Computed values

| Crystal | Symmetry | Case | Method | Calculated smallest direct gap [eV] |
|---|---|---|---|---|
| LiAgF2 | R-3m, no. 166 | -3% uniaxial strain along [1-100] | PBE0@PBE | 5.622 |